tetragonal FePd₃ [No. 139] by r2SCAN => ε_2^inter(0.5 eV) 41, ε_2^inter(0.75 eV) 46, ε_2^inter(1 eV) 50, ε_2^inter(1.25 eV) 44, ε_2^inter(1.5 eV) 41, ε_2^inter(2 eV) 30
orthorhombic Cs₂V₂O₆·H₂O [No. 57] by r²SCAN + spin-orbit coupling => spin splitting of the valence band 0.00 meV, spin-splitting parameter α of the valence band 0.00 eV Å, conduction-band spin splitting 0.00 meV, spin-splitting parameter α of the conduction band 0.00 eV Å
monoclinic Ca₅Cu₄ [No. 14] by r2SCAN => enthalpy of formation -0.06 eV/atom
K6Na14MgTl18 [Pm-3] by r2SCAN => computed bandgap energy 0.23 eV